cubic MoTlBr<sub>6</sub> (Fm-3m, cubic) by LDA => magnetization M 0.12 μB per atom
orthorhombic FeZn<sub>3</sub>O<sub>4</sub> (Amm2, orthorhombic), up-up-down spin configuration by PBEsol+U => magnetization M 0.16 μB per atom
monoclinic ScBi<sub>3</sub>Ru<sub>2</sub>O<sub>9</sub> (C2/m, monoclinic) by rMS-RPBEl => magnetization M 0.15 μB per atom
cubic Fe<sub>7</sub>InN<sub>2</sub> (Fm-3m, cubic) by MS-PBEl => magnetization M 1.62 μB per atom
rhombohedral CrGaB<sub>2</sub>O<sub>6</sub> (R-3, rhombohedral), 120° spin spiral by HSE06 => magnetization M 0.00 μB per atom
rhombohedral Ti<sub>3</sub>VCrN<sub>5</sub> (R3m, rhombohedral), (0001)-plane biaxial strain: +2%, cell clamped out of plane by MGGAC => magnetization M 0.35 μB per atom
tetragonal YUO<sub>4</sub> (I4<sub>1</sub>/amd, tetragonal) by PBEsol+SOC (remark: doubtful) => magnetization M 0.10 μB per atom
orthorhombic Co<sub>2</sub>PtSiGe (Amm2, orthorhombic) by r²SCAN => magnetization M 0.00 μB per atom
BaGdO6I (P312) by SCAN+rVV10 => magnetization M 0.78 μB per atom
tetragonal Cr<sub>6</sub>CoRh (P-4m2, tetragonal) by PBEsol (remark: doubtful) => magnetization M 0.15 μB per atom
VCu6In (P4/mmm), on the lattice of VPd6In by LDA => magnetization M 0.27 μB per atom
orthorhombic Ag<sub>4</sub>Co (Ibam, orthorhombic), +1.5% axial strain along [100] at fixed cross-section by optB88-vdW => magnetization M 0.31 μB per atom
rhombohedral CoNi<sub>2</sub>Pd<sub>3</sub> (R32, rhombohedral) by PBEsol => magnetization M 0.73 μB per atom
IrCuO4 (Cmmm) by r²SCAN+rVV10 => magnetization M 0.24 μB per atom
tetragonal Ti<sub>2</sub>MnPt<sub>2</sub>CuSn<sub>2</sub> (P-4m2, tetragonal) by PBEsol => magnetization M 0.20 μB per atom
trigonal Na<sub>2</sub>LiFeH<sub>6</sub> (P-3m1, trigonal) by PBEsol => magnetization M 0.10 μB per atom
tetragonal MnReIr<sub>8</sub> (P4/m, tetragonal), all spins aligned parallel by HSE06 => magnetization M 0.36 μB per atom
tetragonal WMn<sub>2</sub>Ni (P4/mmm, tetragonal) by PBEsol => magnetization M 0.36 μB per atom
monoclinic Fe<sub>2</sub>Pt (C2/m, monoclinic), at 6 GPa by MGGAC => magnetization M 2.06 μB per atom
Fe2CoPt2Ni3 (Pmmm), at 8 GPa by r²SCAN => magnetization M 1.40 μB per atom
rhombohedral Fe<sub>3</sub>Ni<sub>5</sub> (R-3m, rhombohedral), (0001)-plane biaxial strain: +1.6%, cell clamped out of plane by PBEsol => magnetization M 1.35 μB per atom
cubic Eu<sub>2</sub>AuGe (Fm-3m, cubic) by SCAN => magnetization M 3.35 μB per atom
cubic Mo<sub>4</sub>GaTe<sub>4</sub>Se<sub>4</sub> (F-43m, cubic), biaxially strained by -1.5% in the (001) plane by r²SCAN => magnetization M 0.08 μB per atom
rhombohedral Sc<sub>2</sub>Fe<sub>3</sub>Ir (R-3m, rhombohedral), all spins aligned parallel by PBEsol => magnetization M 0.76 μB per atom
BiMnO3 (R3m) by MS-B86bl => magnetization M 0.80 μB per atom [experiment: BiMnO3 (perovskite): saturation moment per atom 0.72 μB]
monoclinic HfCr<sub>2</sub>N (Cm, monoclinic) by r²SCAN (remark: doubtful) => magnetization M 0.59 μB per atom
hexagonal FeB<sub>2</sub> (P6/mmm, hexagonal) by vdW-DF2 (remark: doubtful: it relaxed to a cell whose proportions differ from the given one's by over 8%) => magnetization M 0.24 μB per atom
Ti2MnRu3 (P4/mmm), on the lattice of V2MnRu3 by WC => magnetization M 0.53 μB per atom
monoclinic FeCoPd<sub>4</sub>Ni<sub>10</sub> (C2/m, monoclinic), uniaxial strain ∥ [010]: -0.5% by HSE03 => magnetization M 0.93 μB per atom
cubic MnCo<sub>2</sub>Ge (Fm-3m, cubic), biaxially strained by -1.6% in the (001) plane by HSE06 => magnetization M 1.32 μB per atom [experiment: unstrained MnCo2Ge (Heusler, Fm-3m): saturation moment per atom 1.23 μB]
tetragonal Sc<sub>4</sub>WMn<sub>5</sub> (P4/mmm, tetragonal) by optPBE-vdW => magnetization M 0.51 μB per atom
KU2Se6 (Immm) by HISS (remark: doubtful: the k-mesh, or the interpolation on it, may be too coarse) => magnetization M 0.38 μB per atom